Relaxed structures from a DFT study of CoCl adsorbed on Al/Co-terminated CoAl(110) precovered with 14.3 Al per nm²

They can include metastable forms and reference structures, such as a clean host or a free molecule. Learned potentials proposed many of the starting structures, and made any amorphous part.

A slab (Al45ClCo33), relaxed in rev-vdW-DF2 with the first 32 atoms held:
79
Lattice="9.8332 0 0 -3.2777 9.2708 0 0 0 25" pbc="T T F"
Al 0 0 6
Co 2.458 0 6
Al 4.917 0 6
Co 7.375 0 6
Co -0.819 2.318 6
Al 1.639 2.318 6
Co 4.097 2.318 6
Al 6.555 2.318 6
Al -1.639 4.635 6
Co 0.819 4.635 6
Al 3.278 4.635 6
Co 5.736 4.635 6
Co -2.458 6.953 6
Al 0 6.953 6
Co 2.458 6.953 6
Al 4.917 6.953 6
Co 0.819 1.159 8.007
Al 3.278 1.159 8.007
Co 5.736 1.159 8.007
Al 8.194 1.159 8.007
Al 0 3.477 8.007
Co 2.458 3.477 8.007
Al 4.917 3.477 8.007
Co 7.375 3.477 8.007
Co -0.819 5.794 8.007
Al 1.639 5.794 8.007
Co 4.097 5.794 8.007
Al 6.555 5.794 8.007
Al -1.639 8.112 8.007
Co 0.819 8.112 8.007
Al 3.278 8.112 8.007
Co 5.736 8.112 8.007
Al 0.011 0.01 10.001
Co 2.462 0.004 10.006
Co -0.82 2.322 10.013
Al 1.638 2.321 10.017
Co 4.099 2.317 10.019
Al 6.558 2.317 10.016
Co 0.809 4.643 10.021
Al 3.274 4.636 10.017
Co 5.734 4.631 10.006
Al 8.191 4.633 10.024
Co -2.453 6.949 9.988
Al 4.911 6.94 10.001
Al 0.001 6.957 10.024
Co 2.454 6.952 10.013
Al 1.641 9.269 10.016
Co 4.106 9.265 10.013
Co 0.832 1.159 12.035
Al 3.279 1.166 12.038
Co 5.739 1.157 12.036
Al 8.198 1.153 12.034
Al -0.005 3.477 12.042
Co 2.454 3.479 12.038
Al 4.91 3.474 12.038
Co 7.359 3.463 12.046
Al 1.637 5.799 12.041
Co 4.101 5.782 12.035
Al 6.565 5.8 11.999
Al -1.641 8.101 11.998
Co 0.827 8.132 12.045
Al 3.285 8.111 12.033
Co 5.732 8.114 11.965
Co -0.807 5.786 12.077
Al 6.609 2.226 14.043
Al 1.541 2.439 14.039
Al 3.13 4.687 14.039
Co 7.345 6.975 13.951
Al 4.915 7.092 13.991
Al 6.424 9.226 13.991
Al 1.743 9.251 14.043
Al -1.495 4.625 14.087
Al 0.058 6.821 14.087
Al 5.789 4.744 14.506
Al -0.904 9.184 14.505
Al 4.071 2.336 14.882
Al 9.001 2.2 15.011
Al 2.566 7.004 15.012
Cl -0.333 5.449 16.081

A slab (Al45ClCo33), relaxed in rev-vdW-DF2 with the first 32 atoms held:
79
Lattice="9.8332 0 0 -3.2777 9.2708 0 0 0 25" pbc="T T F"
Al 0 0 6
Co 2.458 0 6
Al 4.917 0 6
Co 7.375 0 6
Co -0.819 2.318 6
Al 1.639 2.318 6
Co 4.097 2.318 6
Al 6.555 2.318 6
Al -1.639 4.635 6
Co 0.819 4.635 6
Al 3.278 4.635 6
Co 5.736 4.635 6
Co -2.458 6.953 6
Al 0 6.953 6
Co 2.458 6.953 6
Al 4.917 6.953 6
Co 0.819 1.159 8.007
Al 3.278 1.159 8.007
Co 5.736 1.159 8.007
Al 8.194 1.159 8.007
Al 0 3.477 8.007
Co 2.458 3.477 8.007
Al 4.917 3.477 8.007
Co 7.375 3.477 8.007
Co -0.819 5.794 8.007
Al 1.639 5.794 8.007
Co 4.097 5.794 8.007
Al 6.555 5.794 8.007
Al -1.639 8.112 8.007
Co 0.819 8.112 8.007
Al 3.278 8.112 8.007
Co 5.736 8.112 8.007
Al 0.003 0.003 10.01
Al 4.915 0 10.021
Al 1.635 2.316 10.007
Co 4.096 2.309 10.017
Al 6.551 2.313 10.031
Co 9.002 2.325 10.006
Co 0.813 4.637 10.003
Al 3.287 4.636 10.009
Co 5.744 4.632 10.014
Al 8.191 4.639 10.028
Al 4.926 6.947 10.013
Co -2.451 6.956 10.017
Al -0.002 6.955 10.014
Co 2.464 6.954 9.991
Co -0.821 9.27 10.008
Co 4.098 9.27 10.007
Al 3.263 1.137 12.043
Co 0.813 1.17 12.009
Al 8.198 1.156 12.021
Al -0.015 3.485 12.023
Co 2.449 3.478 12.008
Al 4.909 3.466 12.019
Al 1.662 5.804 11.975
Co 4.143 5.775 12.043
Al 6.577 5.82 12.044
Co 0.81 8.102 12.031
Al 3.286 8.082 11.991
Co 5.747 8.123 12.034
Co 5.719 1.13 12.097
Co 7.354 3.484 12.078
Co -0.798 5.807 12.083
Al -1.634 8.113 12.06
Al 1.573 2.418 13.989
Al 3.032 4.725 14.018
Al 4.847 7.121 14.041
Al 6.504 9.263 14.042
Al 6.684 2.156 14.066
Al -1.574 4.681 14.08
Al 0.167 6.815 14.079
Al 1.851 9.074 14.075
Al 4.123 2.313 14.644
Al 5.663 4.642 14.56
Al 2.464 0 14.772
Al -0.775 2.355 15.042
Al 2.697 6.829 15.465
Co 0.803 8.089 15.908
Cl 2.027 7.239 17.615

A slab (Al45ClCo33), relaxed in rev-vdW-DF2 with the first 32 atoms held:
79
Lattice="9.8332 0 0 -3.2777 9.2708 0 0 0 25" pbc="T T F"
Al 0 0 6
Co 2.458 0 6
Al 4.917 0 6
Co 7.375 0 6
Co -0.819 2.318 6
Al 1.639 2.318 6
Co 4.097 2.318 6
Al 6.555 2.318 6
Al -1.639 4.635 6
Co 0.819 4.635 6
Al 3.278 4.635 6
Co 5.736 4.635 6
Co -2.458 6.953 6
Al 0 6.953 6
Co 2.458 6.953 6
Al 4.917 6.953 6
Co 0.819 1.159 8.007
Al 3.278 1.159 8.007
Co 5.736 1.159 8.007
Al 8.194 1.159 8.007
Al 0 3.477 8.007
Co 2.458 3.477 8.007
Al 4.917 3.477 8.007
Co 7.375 3.477 8.007
Co -0.819 5.794 8.007
Al 1.639 5.794 8.007
Co 4.097 5.794 8.007
Al 6.555 5.794 8.007
Al -1.639 8.112 8.007
Co 0.819 8.112 8.007
Al 3.278 8.112 8.007
Co 5.736 8.112 8.007
Co 2.451 0.006 10.029
Al 4.912 0.005 10.016
Co -0.815 2.306 10.032
Al 1.634 2.305 10.028
Co 4.098 2.32 10.016
Al 6.564 2.317 10.022
Co 0.811 4.627 9.997
Al 3.277 4.636 9.984
Co 5.741 4.633 10
Al 8.193 4.627 10.018
Co 7.372 6.947 10.023
Al -0.009 6.966 10.009
Co 2.455 6.97 9.974
Al 4.925 6.962 9.992
Al -3.274 9.267 10.049
Co 4.106 9.27 10.02
Al 1.629 5.837 11.934
Co 4.101 5.814 11.938
Co 5.749 1.153 12.032
Al 0.023 3.476 12.049
Co 2.47 3.513 12.008
Al 4.923 3.496 12.032
Co -0.816 5.792 12.037
Co 0.791 8.145 12.04
Al 3.257 8.095 12.029
Co 0.836 1.144 12.124
Al 8.198 1.123 12.087
Al 3.298 1.189 12.062
Co 7.393 3.463 12.052
Al 6.552 5.761 12.054
Co 5.712 8.049 12.083
Al -1.653 8.085 12.062
Al 3.106 4.824 13.884
Al 6.486 2.313 14.045
Al -1.523 4.672 14.04
Al 0.165 6.811 14.034
Al 1.738 2.489 14.062
Al 4.815 6.841 14.079
Al 6.461 9.063 14.108
Al 1.812 9.257 14.072
Al -0.804 9.269 14.65
Al -0.771 2.223 14.753
Al 4.146 2.95 15.511
Al 6.186 4.72 15.49
Al 2.376 7.074 15.46
Co 4.06 5.362 15.867
Cl 2.87 6.367 17.565
